Computed values

Q: What does r2SCAN give for a neutral Y vacancy in Y9Co8Ga7 (Pm) (Y-rich)?
A: The ΔEf is 0.48 eV.

Q: What does r2SCAN+rVV10 give for Ba2CaCu2Si2 (R-3m) (remark: the magnetic order is undecided)?
A: The net magnetization is 0.05 μB per atom.

Task: estimate the r2SCAN result for Nb3Cr3C (Fd-3m).
Answer: net magnetization 0.00 μB per atom

Task: estimate the r2SCAN result for Cu3Ti4TaO12 (P63/mcm).
Answer: rigidity modulus 57 GPa and elastic modulus 148 GPa

Task: estimate the r2SCAN+rVV10, without spin-orbit coupling, at 300 K result for As2S3 (P63cm).
Answer: electron DOS mass 3.86 m_e and density of states effective mass of holes mdh 1.94 m_e

Q: What does HSE06 give for Ba4ZrSe6 (R-3c)?
A: The calculated smallest direct gap is 2.39 eV.

Q: What does r2SCAN+rVV10 give for a neutral sulfur monovacancy in PbSc2ZrS6 (C2/m)?
A: The vacancy-induced change in total magnetic moment is 0.00 μ_B.

Q: What does r2SCAN give for the (011) surface of SrNd2Ga2O7 (P2_1/c)?
A: The surface energy is 0.99 J m-2.

Task: estimate the HSE06 result for BeGa2O4 (Fd-3m).
Answer: calculated smallest direct gap 5.92 eV

Q: What does r2SCAN+rVV10 give for CdZnIn4Se4S4 (F-43m)?
A: The calculated density is 5.40 g cm⁻³ and the E_coh is 3.39 eV atom⁻¹.

Task: estimate the r2SCAN+rVV10 result for Rb2Mo3Tc3Sb3Se3 (Pm) (nonmagnetic calculation).
Answer: calculated density 6.34 g cm⁻³ and E_coh 4.50 eV atom⁻¹

Q: What does r2SCAN give for a copper interstitial in cubic InN?
A: The binding energy of a single interstitial Cu atom is -2.38 eV, the partial atomic volume of a single added Cu atom is 12.3 Å3 and the change in the cell's net magnetic moment due to a single copper interstitial is 0.00 μ_B.